{"compound": "solid-state Rh4F20", "system": "molecular crystal, space group P21/c, 2 formula units per primitive cell", "method": "PBE0-D4//rev-vdW-DF2", "remark": "the same calculation in rev-vdW-DF2 missed its lab check on differences between like compounds; melting and decomposition are ignored; the crystal's vibrations may need more k-points; a free molecule has an imaginary mode; a free molecule's electronic state is unsure", "log10 of the vapor pressure in Pa (25 °C)": 0.4, "log10 of the vapor pressure in Pa (50 °C)": 1.8, "log10 of the vapor pressure in Pa (100 °C)": 3.9, "log10 of the vapor pressure in Pa (150 °C)": 5.6, "sublimation temperature at a vapor pressure of 1 Torr [K]": 330}
{"compound": "solid Hf(C8H13O3)2(OiPr)2 (C8H13O3 has SMILES CC([O-])=CC(=O)OC(C)(C)C)", "system": "molecular crystal, space group C2/c, 2 formula units per primitive cell", "method": "r²SCAN+rVV10//rev-vdW-DF2", "remark": "the same calculation in rev-vdW-DF2 missed its lab check on differences between like compounds; melting and decomposition are ignored; a very soft mode may overstate the entropy and pressure", "log10 of the vapor pressure in Pa (25 °C)": -5.0, "log10 of the vapor pressure in Pa (100 °C)": -0.1, "log10 of the vapor pressure in Pa (150 °C)": 2.2, "log10 of the vapor pressure in Pa (200 °C)": 4.0, "sublimation temperature at a vapor pressure of 1 Torr [K]": 420}
{"compound": "solid C3H9B3Cl3N3 (SMILES CN1B(Cl)N(C)B(Cl)N(C)B1Cl)", "system": "molecular crystal, space group P-1, 4 formula units per primitive cell", "method": "r²SCAN+rVV10//rev-vdW-DF2", "remark": "the same calculation in rev-vdW-DF2 missed its lab check on differences between like compounds; melting and decomposition are ignored", "log10 of the vapor pressure in Pa (25 °C)": -1.6, "log10 of the vapor pressure in Pa (50 °C)": -0.2, "log10 of the vapor pressure in Pa (100 °C)": 1.9, "log10 of the vapor pressure in Pa (150 °C)": 3.5, "sublimation temperature at a vapor pressure of 1 Torr [K]": 381}
{"compound": "solid Ga(C4H10NO)(Me)2 (C4H10NO has SMILES CNCCC[O-])", "system": "molecular crystal, space group P21, 2 formula units per primitive cell", "method": "PBE0-D4//rev-vdW-DF2", "remark": "the same calculation in rev-vdW-DF2 missed its lab check on differences between like compounds; melting and decomposition are ignored; this method overstates metal-organics' vapor pressures, on average over tenfold", "log10 of the vapor pressure in Pa (25 °C)": -3.1, "log10 of the vapor pressure in Pa (100 °C)": 0.8, "log10 of the vapor pressure in Pa (150 °C)": 2.6, "log10 of the vapor pressure in Pa (200 °C)": 4.0, "sublimation temperature at a vapor pressure of 1 Torr [K]": 409}
{"compound": "solid Ti(C5H4SiMe3)(C7H7) (C5H4SiMe3 has SMILES C[Si](C)(C)c1cc[cH-]c1, C7H7 has SMILES C1=CC=C[CH-]C=C1)", "system": "molecular crystal, space group P21/c, 4 formula units per primitive cell, hypothetical packing copied from the Zr analogue", "method": "rev-vdW-DF2", "remark": "this method missed its lab check on differences between like compounds; melting and decomposition are ignored; this method overstates metal-organics' vapor pressures, on average over tenfold; this functional's sublimation energies depend on the pseudopotentials", "log10 of the vapor pressure in Pa (25 °C)": -2.2, "log10 of the vapor pressure in Pa (75 °C)": 0.5, "log10 of the vapor pressure in Pa (125 °C)": 2.4, "log10 of the vapor pressure in Pa (175 °C)": 4.0, "sublimation temperature at a vapor pressure of 1 Torr [K]": 389}
{"compound": "solid Ge2H6S (SMILES [GeH3][S][GeH3])", "system": "molecular crystal, space group Pbcn, 8 formula units per primitive cell, hypothetical packing copied from the Si analogue", "method": "r²SCAN-D4//rev-vdW-DF2", "remark": "the same calculation in rev-vdW-DF2 missed its lab check on differences between like compounds; melting and decomposition are ignored", "log10 of the vapor pressure in Pa (-100 °C)": -0.4, "log10 of the vapor pressure in Pa (-50 °C)": 3.0, "log10 of the vapor pressure in Pa (0 °C)": 5.1, "log10 of the vapor pressure in Pa (25 °C)": 5.8, "sublimation temperature at a vapor pressure of 1 Torr [K]": 208}
{"compound": "solid GeI4", "system": "molecular crystal, space group Pa-3, 8 formula units per primitive cell, hypothetical packing copied from the Si analogue", "method": "r²SCAN+rVV10//rev-vdW-DF2", "remark": "the same calculation in rev-vdW-DF2 missed its lab check on differences between like compounds; melting and decomposition are ignored; the crystal's vibrations may need more k-points", "log10 of the vapor pressure in Pa (25 °C)": 0.0, "log10 of the vapor pressure in Pa (75 °C)": 2.0, "log10 of the vapor pressure in Pa (125 °C)": 3.4, "log10 of the vapor pressure in Pa (175 °C)": 4.4, "sublimation temperature at a vapor pressure of 1 Torr [K]": 354}
{"compound": "solid-state SiBr4", "system": "molecular crystal, space group P21/c, 4 formula units per primitive cell", "method": "r²SCAN+rVV10//rev-vdW-DF2", "remark": "the same calculation in rev-vdW-DF2 missed its lab check on differences between like compounds; melting and decomposition are ignored", "log10 of the vapor pressure in Pa (-50 °C)": 0.6, "log10 of the vapor pressure in Pa (0 °C)": 2.9, "log10 of the vapor pressure in Pa (25 °C)": 3.8, "log10 of the vapor pressure in Pa (50 °C)": 4.5, "sublimation temperature at a vapor pressure of 1 Torr [K]": 254}
{"compound": "solid Nb(NtBu)(NMe2)3", "system": "molecular crystal, space group R-3, 2 formula units per primitive cell, an ordered model of a disordered crystal", "method": "r²SCAN+rVV10//rev-vdW-DF2", "remark": "the same calculation in rev-vdW-DF2 missed its lab check on differences between like compounds; melting and decomposition are ignored", "log10 of the vapor pressure in Pa (25 °C)": -1.4, "log10 of the vapor pressure in Pa (75 °C)": 1.2, "log10 of the vapor pressure in Pa (125 °C)": 3.0, "sublimation temperature at a vapor pressure of 1 Torr [K]": 372}
{"compound": "solid Si3O2Cl8 (SMILES Cl[Si](Cl)(Cl)O[Si](Cl)(Cl)O[Si](Cl)(Cl)Cl)", "system": "molecular crystal, space group Pnma, 4 formula units per primitive cell", "method": "r²SCAN-D4//rev-vdW-DF2", "remark": "the same calculation in rev-vdW-DF2 missed its lab check on differences between like compounds; melting and decomposition are ignored; a very soft mode may overstate the entropy and pressure", "log10 of the vapor pressure in Pa (0 °C)": 1.0, "log10 of the vapor pressure in Pa (25 °C)": 2.3, "log10 of the vapor pressure in Pa (50 °C)": 3.4, "log10 of the vapor pressure in Pa (100 °C)": 5.1, "sublimation temperature at a vapor pressure of 1 Torr [K]": 295}
{"compound": "solid Ga(C7H13N)Cl2H (C7H13N has SMILES C1CN2CCC1CC2)", "system": "molecular crystal, space group Pbcm, 4 formula units per primitive cell", "method": "r²SCAN+rVV10//rev-vdW-DF2", "remark": "the same calculation in rev-vdW-DF2 missed its lab check on differences between like compounds; melting and decomposition are ignored", "log10 of the vapor pressure in Pa (25 °C)": -4.1, "log10 of the vapor pressure in Pa (100 °C)": -0.3, "log10 of the vapor pressure in Pa (150 °C)": 1.5, "log10 of the vapor pressure in Pa (200 °C)": 2.9, "sublimation temperature at a vapor pressure of 1 Torr [K]": 444}
{"compound": "solid Al(hfac)3", "system": "molecular crystal, space group P21/c, 4 formula units per primitive cell, hypothetical packing copied from the Cr analogue", "method": "r²SCAN+rVV10//rev-vdW-DF2", "remark": "the same calculation in rev-vdW-DF2 missed its lab check on differences between like compounds; melting and decomposition are ignored; a very soft mode may overstate the entropy and pressure", "log10 of the vapor pressure in Pa (-25 °C)": -8.8, "log10 of the vapor pressure in Pa (25 °C)": -3.6, "log10 of the vapor pressure in Pa (75 °C)": 0.1, "sublimation temperature at a vapor pressure of 1 Torr [K]": 383}
{"compound": "solid Sc(iPr-guan)3", "system": "molecular crystal, space group P-1, 2 formula units per primitive cell", "method": "r²SCAN-D4//rev-vdW-DF2", "remark": "the same calculation in rev-vdW-DF2 missed its lab check on differences between like compounds; melting and decomposition are ignored; this method overstates metal-organics' vapor pressures, on average over tenfold", "log10 of the vapor pressure in Pa (25 °C)": -4.9, "log10 of the vapor pressure in Pa (175 °C)": 2.6, "log10 of the vapor pressure in Pa (225 °C)": 4.1, "log10 of the vapor pressure in Pa (275 °C)": 5.3, "sublimation temperature at a vapor pressure of 1 Torr [K]": 433}
{"compound": "solid Bi(OtBu)3", "system": "molecular crystal, space group P63, 6 formula units per primitive cell", "method": "PBE0-D4//rev-vdW-DF2", "remark": "the same calculation in rev-vdW-DF2 missed its lab check on differences between like compounds; melting and decomposition are ignored; this method overstates metal-organics' vapor pressures, on average over tenfold", "log10 of the vapor pressure in Pa (25 °C)": -0.9, "log10 of the vapor pressure in Pa (75 °C)": 1.8, "log10 of the vapor pressure in Pa (125 °C)": 3.8, "log10 of the vapor pressure in Pa (175 °C)": 5.3, "sublimation temperature at a vapor pressure of 1 Torr [K]": 356}
{"compound": "solid Cu2(C10H17N2)2 (C10H17N2 has SMILES CC1(C)CC2CC(C)(C)[N-]C2=N1)", "system": "molecular crystal, space group Pbca, 4 formula units per primitive cell", "method": "r²SCAN+rVV10//rev-vdW-DF2", "remark": "the same calculation in rev-vdW-DF2 missed its lab check on differences between like compounds; melting and decomposition are ignored", "log10 of the vapor pressure in Pa (25 °C)": -10.7, "log10 of the vapor pressure in Pa (200 °C)": -0.5, "log10 of the vapor pressure in Pa (250 °C)": 1.1, "log10 of the vapor pressure in Pa (300 °C)": 2.5, "sublimation temperature at a vapor pressure of 1 Torr [K]": 559}
{"compound": "solid Al(C5H7O3)3 (C5H7O3 has SMILES COC(=O)C=C(C)[O-])", "system": "molecular crystal, space group P-1, 2 formula units per primitive cell", "method": "PBE0-D4//rev-vdW-DF2", "remark": "the same calculation in rev-vdW-DF2 missed its lab check on differences between like compounds; melting and decomposition are ignored; this method overstates metal-organics' vapor pressures, on average over tenfold; a very soft mode may overstate the entropy and pressure", "log10 of the vapor pressure in Pa (25 °C)": -1.1, "log10 of the vapor pressure in Pa (75 °C)": 2.0, "log10 of the vapor pressure in Pa (125 °C)": 4.3, "log10 of the vapor pressure in Pa (175 °C)": 6.1, "sublimation temperature at a vapor pressure of 1 Torr [K]": 350}
{"compound": "solid-state Si2I6", "system": "molecular crystal, space group R-3, 1 formula unit per primitive cell", "method": "PBE0-D4//rev-vdW-DF2", "remark": "the same calculation in rev-vdW-DF2 missed its lab check on differences between like compounds; melting and decomposition are ignored", "log10 of the vapor pressure in Pa (25 °C)": -7.1, "log10 of the vapor pressure in Pa (125 °C)": -1.5, "log10 of the vapor pressure in Pa (175 °C)": 0.3, "log10 of the vapor pressure in Pa (225 °C)": 1.8, "sublimation temperature at a vapor pressure of 1 Torr [K]": 511}
{"compound": "solid Hf(C5H4SiMe3)(C7H7) (C5H4SiMe3 has SMILES C[Si](C)(C)c1cc[cH-]c1, C7H7 has SMILES C1=CC=C[CH-]C=C1)", "system": "molecular crystal, space group P21/c, 4 formula units per primitive cell, hypothetical packing copied from the Zr analogue", "method": "PBE0-D4//rev-vdW-DF2", "remark": "the same calculation in rev-vdW-DF2 missed its lab check on differences between like compounds; melting and decomposition are ignored; this method overstates metal-organics' vapor pressures, on average over tenfold", "log10 of the vapor pressure in Pa (25 °C)": -0.1, "log10 of the vapor pressure in Pa (75 °C)": 2.3, "log10 of the vapor pressure in Pa (125 °C)": 4.1, "log10 of the vapor pressure in Pa (175 °C)": 5.5, "sublimation temperature at a vapor pressure of 1 Torr [K]": 344}
{"compound": "solid C12H27B (SMILES CC(C)(C)B(C(C)(C)C)C(C)(C)C)", "system": "molecular crystal, space group P63", "method": "r²SCAN+rVV10//rev-vdW-DF2", "remark": "the same calculation in rev-vdW-DF2 missed its lab check on differences between like compounds; melting and decomposition are ignored", "log10 of the vapor pressure in Pa (0 °C)": -0.1, "log10 of the vapor pressure in Pa (25 °C)": 1.2, "log10 of the vapor pressure in Pa (50 °C)": 2.2, "log10 of the vapor pressure in Pa (100 °C)": 3.8, "sublimation temperature at a vapor pressure of 1 Torr [K]": 322}
{"compound": "solid Fe(C4H6)(CO)3 (C4H6 has SMILES C=CC=C)", "system": "molecular crystal, space group P212121", "method": "rev-vdW-DF2", "remark": "this method missed its lab check on differences between like compounds; melting and decomposition are ignored; this method overstates metal-organics' vapor pressures, on average over tenfold; this functional's sublimation energies depend on the pseudopotentials", "log10 of the vapor pressure in Pa (-50 °C)": -0.9, "log10 of the vapor pressure in Pa (0 °C)": 2.0, "log10 of the vapor pressure in Pa (25 °C)": 3.1, "log10 of the vapor pressure in Pa (50 °C)": 4.0, "sublimation temperature at a vapor pressure of 1 Torr [K]": 275}
{"compound": "solid Ag(C8H23Si3)(C11H20N2) (C8H23Si3 has SMILES CC[Si-]([Si](C)(C)C)[Si](C)(C)C, C11H20N2 has SMILES CC(C)(C)n1[c-][n+](C(C)(C)C)cc1)", "system": "molecular crystal, space group P-1, 2 formula units per primitive cell", "method": "PBE0-D4//rev-vdW-DF2", "remark": "the same calculation in rev-vdW-DF2 missed its lab check on differences between like compounds; melting and decomposition are ignored; this method overstates metal-organics' vapor pressures, on average over tenfold; a very soft mode may overstate the entropy and pressure", "log10 of the vapor pressure in Pa (25 °C)": -3.7, "log10 of the vapor pressure in Pa (125 °C)": 2.2, "log10 of the vapor pressure in Pa (175 °C)": 4.1, "log10 of the vapor pressure in Pa (225 °C)": 5.6, "sublimation temperature at a vapor pressure of 1 Torr [K]": 397}
{"compound": "solid C10H32Si6 (SMILES C[SiH]1[Si](C)(C)[Si](C)(C)[SiH](C)[Si](C)(C)[Si]1(C)C)", "system": "molecular crystal, space group P21/c, 2 formula units per primitive cell", "method": "PBE0-D4//rev-vdW-DF2", "remark": "the same calculation in rev-vdW-DF2 missed its lab check on differences between like compounds; melting and decomposition are ignored", "log10 of the vapor pressure in Pa (25 °C)": 0.8, "log10 of the vapor pressure in Pa (50 °C)": 2.1, "log10 of the vapor pressure in Pa (100 °C)": 4.1, "log10 of the vapor pressure in Pa (150 °C)": 5.6, "sublimation temperature at a vapor pressure of 1 Torr [K]": 324}
{"compound": "solid Ta2(OiPr)8(OMe)2", "system": "molecular crystal, space group P-1, 1 formula unit per primitive cell", "method": "r²SCAN-D4//rev-vdW-DF2", "remark": "the same calculation in rev-vdW-DF2 missed its lab check on differences between like compounds; melting and decomposition are ignored; this method overstates metal-organics' vapor pressures, on average over tenfold; a very soft mode may overstate the entropy and pressure", "log10 of the vapor pressure in Pa (25 °C)": -2.4, "log10 of the vapor pressure in Pa (100 °C)": 2.0, "log10 of the vapor pressure in Pa (150 °C)": 4.1, "log10 of the vapor pressure in Pa (200 °C)": 5.8, "sublimation temperature at a vapor pressure of 1 Torr [K]": 376}
{"compound": "solid C8H24O12Si8 (SMILES C[Si]12O[Si]3(C)O[Si]4(C)O[Si](C)(O1)O[Si]1(C)O[Si](C)(O2)O[Si](C)(O3)O[Si](C)(O4)O1)", "system": "molecular crystal, space group R-3, 1 formula unit per primitive cell", "method": "r²SCAN-D4//rev-vdW-DF2", "remark": "the same calculation in rev-vdW-DF2 missed its lab check on differences between like compounds; melting and decomposition are ignored", "log10 of the vapor pressure in Pa (25 °C)": -9.4, "log10 of the vapor pressure in Pa (250 °C)": 1.4, "log10 of the vapor pressure in Pa (300 °C)": 2.6, "log10 of the vapor pressure in Pa (350 °C)": 3.6, "sublimation temperature at a vapor pressure of 1 Torr [K]": 554}
{"compound": "solid SnCl2", "system": "chain structure, space group Pnma, 4 formula units per primitive cell", "method": "rev-vdW-DF2", "remark": "this method missed its lab check on differences between like compounds; melting and decomposition are ignored; the crystal's vibrations may need more k-points; this functional's sublimation energies depend on the pseudopotentials", "log10 of the vapor pressure in Pa (25 °C)": -9.1, "log10 of the vapor pressure in Pa (250 °C)": 0.8, "log10 of the vapor pressure in Pa (300 °C)": 1.9, "log10 of the vapor pressure in Pa (350 °C)": 2.9, "sublimation temperature at a vapor pressure of 1 Torr [K]": 583}
{"compound": "solid Zn(tmeda)Cl2", "system": "molecular crystal, space group P21/c, 4 formula units per primitive cell", "method": "r²SCAN+rVV10//rev-vdW-DF2", "remark": "the same calculation in rev-vdW-DF2 missed its lab check on differences between like compounds; melting and decomposition are ignored", "log10 of the vapor pressure in Pa (25 °C)": -6.5, "log10 of the vapor pressure in Pa (150 °C)": 0.0, "log10 of the vapor pressure in Pa (200 °C)": 1.6, "log10 of the vapor pressure in Pa (250 °C)": 2.9, "sublimation temperature at a vapor pressure of 1 Torr [K]": 491}
{"compound": "solid Sb2Cl10 (SMILES [Cl][Sb-]1([Cl])([Cl])([Cl])[Cl+][Sb-]([Cl])([Cl])([Cl])([Cl])[Cl+]1)", "system": "molecular crystal, space group P21/c, 4 formula units per primitive cell", "method": "rev-vdW-DF2", "remark": "this method missed its lab check on differences between like compounds; melting and decomposition are ignored; this functional's sublimation energies depend on the pseudopotentials", "log10 of the vapor pressure in Pa (-25 °C)": -1.0, "log10 of the vapor pressure in Pa (25 °C)": 1.7, "log10 of the vapor pressure in Pa (75 °C)": 3.6, "sublimation temperature at a vapor pressure of 1 Torr [K]": 309}
{"compound": "solid W(acac)(OMe)3O", "system": "molecular crystal, space group P21/c, 4 formula units per primitive cell", "method": "rev-vdW-DF2", "remark": "this method missed its lab check on differences between like compounds; melting and decomposition are ignored; this method overstates metal-organics' vapor pressures, on average over tenfold; this functional's sublimation energies depend on the pseudopotentials", "log10 of the vapor pressure in Pa (25 °C)": -3.4, "log10 of the vapor pressure in Pa (75 °C)": -0.3, "log10 of the vapor pressure in Pa (125 °C)": 1.9, "log10 of the vapor pressure in Pa (175 °C)": 3.6, "sublimation temperature at a vapor pressure of 1 Torr [K]": 404}
{"compound": "solid W(dmamp)2(NtBu)2", "system": "molecular crystal, space group P-1, 2 formula units per primitive cell", "method": "r²SCAN-D4//rev-vdW-DF2", "remark": "the same calculation in rev-vdW-DF2 missed its lab check on differences between like compounds; melting and decomposition are ignored; this method overstates metal-organics' vapor pressures, on average over tenfold", "log10 of the vapor pressure in Pa (25 °C)": -1.2, "log10 of the vapor pressure in Pa (100 °C)": 2.7, "log10 of the vapor pressure in Pa (150 °C)": 4.5, "log10 of the vapor pressure in Pa (200 °C)": 5.9, "sublimation temperature at a vapor pressure of 1 Torr [K]": 360}
{"compound": "solid Ti(C7H9N)Br4 (C7H9N has SMILES Cc1cccc(C)n1)", "system": "molecular crystal, space group C2, 2 formula units per primitive cell", "method": "r²SCAN-D4//rev-vdW-DF2", "remark": "the same calculation in rev-vdW-DF2 missed its lab check on differences between like compounds; melting and decomposition are ignored; this method overstates metal-organics' vapor pressures, on average over tenfold", "log10 of the vapor pressure in Pa (25 °C)": -2.2, "log10 of the vapor pressure in Pa (125 °C)": 2.3, "log10 of the vapor pressure in Pa (175 °C)": 3.8, "log10 of the vapor pressure in Pa (225 °C)": 5.0, "sublimation temperature at a vapor pressure of 1 Torr [K]": 393}
{"compound": "solid C8H18Cl4Si2 (SMILES CC(C)(C)[Si](Cl)(Cl)[Si](Cl)(Cl)C(C)(C)C)", "system": "molecular crystal, space group P-1, 1 formula unit per primitive cell", "method": "rev-vdW-DF2", "remark": "this method missed its lab check on differences between like compounds; melting and decomposition are ignored; this functional's sublimation energies depend on the pseudopotentials", "log10 of the vapor pressure in Pa (25 °C)": -0.8, "log10 of the vapor pressure in Pa (50 °C)": 0.5, "log10 of the vapor pressure in Pa (100 °C)": 2.6, "log10 of the vapor pressure in Pa (150 °C)": 4.1, "sublimation temperature at a vapor pressure of 1 Torr [K]": 361}
{"compound": "solid Mo(C2HF2N)(CO)5 (C2HF2N has SMILES [C-]#[N+]C(F)F)", "system": "molecular crystal, space group P-1, 2 formula units per primitive cell, hypothetical packing copied from the Cr analogue", "method": "PBE0-D4//rev-vdW-DF2", "remark": "the same calculation in rev-vdW-DF2 missed its lab check on differences between like compounds; melting and decomposition are ignored; this method overstates metal-organics' vapor pressures, on average over tenfold; a very soft mode may overstate the entropy and pressure", "log10 of the vapor pressure in Pa (-75 °C)": -2.1, "log10 of the vapor pressure in Pa (-25 °C)": 2.2, "log10 of the vapor pressure in Pa (25 °C)": 5.1, "sublimation temperature at a vapor pressure of 1 Torr [K]": 247}